DFT-HSE06 run on SnZnS2, 2D form (remark: doubtful) finished: electron affinity = 3.9 eV
DFT-r2SCAN run on CdHg4Se2Te3 (R3m, No. 160) finished: volume = 33 Å³/atom
DFT-HSE06 run on chalcopyrite ZnSnAs2, Au_Zn defect, sublattice concentration 1/8 finished: calculated widest gap near the Fermi level = 0.253 eV, calculated gap between filled and empty levels = 0.000 eV; vs experimental value: undoped ZnSnAs2 (I-42d): band gap 0.73 eV
DFT-PBEsol run on Si5CGe4 (I-4, No. 82) finished: mean electron effective mass = 0.25 m_e